First-principles data

dissociation of adsorbed N<sub>2</sub>H<sub>4</sub> into 2 adsorbed NH<sub>2</sub> on Rh(111) at a F precoverage of 11.9 nm⁻² (1.01 nm² cell) was studied in optB88-vdW//rev-vdW-DF2 (remark: the same calculation in rev-vdW-DF2 missed its lab check on clean surfaces' barriers; any barrier to entering the layer is left out), where its energy of the transition state relative to the gas-phase reactant equals -1.08 eV.

Within DFT-HSE06, the vacancy–scandium complex (Vac_N–Sc_Al) in wurtzite AlN [P63mc] (charge -2, spin 1/2, about C1 symmetry, nucleus: Al with 3 N at 1.95 to 1.97 Å, 2.81 Å from the atom with the most spin) (remark: the isotropic part lacks core polarization) is found to have a principal ²⁷Al hyperfine value (smallest in size) of 147 MHz, a principal ²⁷Al hyperfine value (middle in size) of 156 MHz and a principal ²⁷Al hyperfine value (largest in size) of 189 MHz.

the reaction Cr(C6H6)(CO)2(g) + e⁻ → Cr(C6H6)(CO)⁻(g) + CO⁺(g) + e⁻ was studied in ωB97M-V//ωB97X-D3(BJ) (remark: not checked against measurements; a ground state's spin is unsure; spin-contaminated), where its thermochemical threshold energy at 0 K equals 15.34 eV.

the oxygen-vacancy–nitrogen complex near the interface of m-HfO2(001) grown on a-SiO2 (0.6 Å into the amorphous SiO2 from interface 1) was studied in HISS (remark: one site in one model; the defect moves or rebonds away from this site; includes a wider rearrangement of the stack; its depth differs with its charge; the same calculation in HSE06 missed its lab check), where its transition level above valence band of monoclinic HfO2 (+2/+1) equals 2.34 eV.

Within G0W0 from r2SCAN + r2SCAN relaxation energies, phosphorus on the oxygen site (P_O) in orthorhombic ordered Mg0.5Zn0.5O [Pmc21] (an ordered alloy, on the 2a site with 2 Mg + 2 Zn neighbours at a mean 1.98 Å) (remark: the host's gap may be too narrow; not converged with the cell's size; not checked against measurements) is found to have a transition level above valence band (0/-1) of 3.31 eV.

The reaction O-V(NMe2)3* + H2O → O-V(NMe2)2(OH)* + HNMe2 (co-reactant's ligand exchange; following O-H* + V(NMe2)4 → O-V(NMe2)3* + HNMe2; the grafted V is bonded to one O of the surface) on α-cristobalite SiO2(101) surface with a single-silanol density of 4.9 nm⁻² (1.63 nm² cell) was studied in transition-state theory on HSE06-D3(BJ)//r2SCAN+rVV10 (remark: r2SCAN+rVV10 missed its lab check on barriers; the products lie above the transition state; the reference surface isn't in its lowest form; the reference surface relaxed to a lower form), where its log10 of the rate constant of crossing the barrier in s⁻¹ (from the adsorbed state, 300 °C) equals 9.2 and its log10 of the rate constant of crossing the barrier in s⁻¹ (from the adsorbed state, 400 °C) equals 9.6.

the aqueous cleavage of the Si-O bond of Si(OSiH3)F2-OSiH3 (a cluster model of SiO2) by acid hydrolysis with H3O⁺ (1 further explicit water, etchant at 1 mol/L, associative path) was studied in PBE0-D3(BJ)/SMD//B3LYP-D4 (remark: this method missed its lab check; with so few waters the barrier may be far off), where its Gibbs energy barrier at 25 °C (largest rise from the reactants or any minimum reached first) equals 108.0 kJ/mol and its log10 of the Eyring rate per bond in s⁻¹ (25 °C, 1 mol/L of etchant) equals -6.1.

Within PBEsol on HSE06 geometries, the fluorine–cadmium complex (F_i–Cd_Ga) in wurtzite GaN (charge -1, spin 1/2, about C1 symmetry, nucleus: N with 4 Ga at 1.94 to 1.96 Å, 2.78 Å from the atom with the most spin) is found to have an isotropic ¹⁴N hyperfine coupling a of 8.64 MHz, an axial ¹⁴N hyperfine coupling b (A∥ = a + 2b) of 5.30 MHz, a quadrupole coupling eQVzz/h of ¹⁴N of 0.27 MHz and a net spin on the atom (in its Voronoi cell) of 0.102 electrons.

Within dielectric-dependent range-separated hybrid r2SCAN, As_W defect in a free-standing 2H-WSe2 monolayer (remark: a charge is only barely stable) is found to have a highest stable charge of 1 e and a lowest stable charge of -2 e.

substitutional Ti on a Si site at the C54 TiSi2(001)/N-terminated wurtzite AlN(000-1) coincidence interface (one antisite atom per 0.79 nm², matched at 4:9 surface cells, rotated by 0.1°, AlN strained by 2.5% and 1.9%, with a the shortest axis and c the longest) was studied in DFT-r2SCAN (remark: not checked against measurements; an idealized interface, with no sites tried inside the AlN), where its segregation energy from a substitutional site in bulk TiSi2 (negative if bound) (most stable site) equals -2.39 eV.

Within r2SCAN+rVV10, the reaction Nb-O + H2S → Nb-SH + H-O of one molecule with one Nb-O bond in Nb2O5 in non-crystalline form (at one 1.83 Å bond picked for a low product, with the attacked Nb bonded to 5 O, and the leaving O to 2 Nb at an angle of 109° to the bond) (remark: this method missed its lab check on reaction energies; a learned potential made the glass; other bonds change too; the search is unsure in glasses with a metal; the attacked bond doesn't fully break) is found to have a free energy of reaction (each gas at 1 bar, 25 °C) of -0.06 eV, a free energy of reaction (each gas at 1 bar, 400 °C) of 0.57 eV and a free energy of reaction (each gas at 1 bar, 900 °C) of 1.36 eV.

Within LAK on r2SCAN geometries, an O atom (bonded to 3 Ga and 1 Zn; 2.95 Å from the defect) at an O vacancy (charge 0; the missing O was bonded to 1 In, 2 Ga and 1 Zn; nearest metals Ga at 1.5 Å, Zn at 1.8 Å, In at 2.3 Å, Ga at 2.8 Å and Zn at 3.1 Å) in amorphous mixed oxide of indium, gallium and zinc in the atomic proportions 1:4:1 (remark: such values missed their lab check; a learned potential made the glass) is found to have a quadrupole coupling C_Q of ¹⁷O of -3.38 MHz.

Within HSE06-D3(BJ)//r2SCAN+rVV10, the ligand transfer O* + PF5 → O-PF4* + F*, which hands F to a top Mg atom (originally bonded to 5 O) on bare MgO(100) surface (1.41 nm² cell) (remark: not checked against measurements; a higher saddle may lie on the way; a lower path may exist; the saddle covers only part of the step; the saddle may be that of another motion) is found to have an activation barrier (from the adsorbed state) of 2.52 eV and a transition-state energy (relative to the separated reactants) of -0.42 eV.

The scandium–carbon complex (Sc_Hf–C_O) in ordered Hf0.5Zr0.5O2 [Pc] (polar orthorhombic phase, Hf and Zr in alternate (001) planes, charge -1, at a 3-fold site of O, C1 symmetry) was studied in DFT-r2SCAN, where its bond length C-O (at the defect) equals 1.523 Å and its net spin moment equals 0 μB.

C on O's site next to interstitial Cu in monoclinic HfO2 [P21/c] (charge 0, spin 1/2, on the O site with 4 Hf at a mean 2.20 Å, about C1 symmetry, nucleus: O with 3 Hf at 2.05 to 2.14 Å, 2.9 Å from the atom with the most spin) was studied in r2SCAN on HSE06 geometries, where its quadrupole coupling eQVzz/h of ¹⁷O equals 0.61 MHz and its net spin on the atom (in its Voronoi cell) equals 0.027 electrons.

Chromium on the aluminum site (Cr_Al) in alpha-Al2O3 [R-3c] (charge +1, spin 1, about C1 symmetry, nucleus: Cr with 6 O at 1.84 to 1.96 Å, part of the defect and with the most spin) was studied in r2SCAN on HSE06 geometries, where its net spin on the atom (in its Voronoi cell) equals 1.941 electrons.

the gas-phase conversion of In(NH2)F2 to In(NH2)2F via protonolysis by NH3 with release of HF was studied in ωB97X-D3(BJ), where its In-N distance (new bond in the first product) equals 2.00 Å, its In-N Mayer bond order (new bond in the first product) equals 1.11, its Hirshfeld charge on the In in the first product equals 0.77 e, its H-F distance (new bond in the second product) equals 0.93 Å and its H-F Mayer bond order (new bond in the second product) equals 0.97.

La_i diffusion in zincblende ZnS [F-43m] (path: the lowest for long-range travel, charge +3) was studied in DFT-r2SCAN (remark: not checked against measurements), where its migration barrier equals 0.89 eV, its migration volume (positive if pressure raises the barrier) equals 3.1 Å³, its slope of the migration barrier with tensile biaxial strain in the (001) plane (minimum over orientations) equals -19 meV/%, its slope of the migration barrier with tensile biaxial strain in the (001) plane (maximum over orientations) equals -7 meV/%, its slope of the migration barrier with tensile strain under uniaxial stress along [110] (minimum over orientations) equals -48 meV/% and its slope of the migration barrier with tensile strain under uniaxial stress along [110] (maximum over orientations) equals 32 meV/%.

Within DFT-r2SCAN, a Zn atom (bonded to 4 O; 1.92 Å from the defect) at an O vacancy (charge 0; the missing O was bonded to 2 In and 2 Zn; nearest metals In at 1.7 Å, Zn at 1.9 Å, Zn at 2.1 Å, In at 2.9 Å and Zn at 3.2 Å) in amorphous In-Zn oxide (In:Zn = 1:5) (remark: such values missed their lab check; a learned potential made the glass; it may ionize in a larger cell) is found to have a quadrupole coupling C_Q of ⁶⁷Zn of 21.9 MHz and a field-gradient asymmetry η of 0.13.

A Zn atom (bonded to 4 O; 3.87 Å from the defect) at interstitial H (charge +1; as a hydroxyl; nearest metals Ga at 2.4 Å, Zn at 2.5 Å, Ga at 2.5 Å, Ga at 2.6 Å and Zn at 3.3 Å) in amorphous Ga-Zn oxide (Ga:Zn = 2:1) was studied in LAK on r2SCAN geometries (remark: such values missed their lab check; a learned potential made the glass), where its quadrupole coupling C_Q of ⁶⁷Zn equals 18.4 MHz.

Within r2SCAN+rVV10, a free-standing (211) film of 5 cation layers cut from antipolar orthorhombic (Pbca) ZrO2 (indexed on a 10.1 × 5.3 × 5.1 Å cell, with 3 HF taken up on each face per 91 Å² cell) (remark: not checked against measurements; sensitive to the arrangement of H; the k-mesh can miss a band edge) is found to have an ionisation energy (mean of both faces) of 7.16 eV, an electron affinity (mean of both faces) of 2.76 eV and a calculated band gap (counting any surface states) of 4.41 eV.

A Si dangling bond (backed by three Si, a centre of the Pb family) near the interface of SiO2 on Si0.75Ge0.25(110) pseudomorphic to Si (0.9 Å into the Si0.75Ge0.25 from interface 1, total charge 0, reaction: Si-H + H2O → Si-OH + H2) was studied in DFT-HSE06 (remark: one path at one site in one model; not checked against measurements), where its forward barrier equals 1.54 eV, its reverse barrier equals 1.85 eV and its reaction energy (final less initial state) equals -0.31 eV.

Within optB88-vdW//rev-vdW-DF2, SiH3SiHSiH3 adsorbed on the CH3-precovered Si-terminated NbSi2(10-12) surface (7.8 CH3/nm²) (1.53 nm² cell) (remark: the same calculation in rev-vdW-DF2 missed its lab check on clean surfaces; the surface itself rearranges; the layer rearranges into a higher form than its reference, and a lower one may exist; an adsorbed state may be short-lived; may include a further rebuilding of the surface) is found to have a formation energy (against SiH4(g) and H2(g)) of 0.80 eV and a change in adsorption energy from the clean surface (positive if weaker) of 2.05 eV.

A C atom (in C5O5W; bonded to O and W; C-O 1.13 Å, C-W 2.04 Å) of the adsorbed product of the step W(CO)6 → W(CO)5* + CO* on adsorbate-free Pt (111) facet (coverage 0.94 per nm²) was studied in r2SCAN on r2SCAN+rVV10 geometries (remark: the program warned about the relaxation's electronic state; the product may have lower forms), where its Bader charge of C (ground state) equals 0.98 e.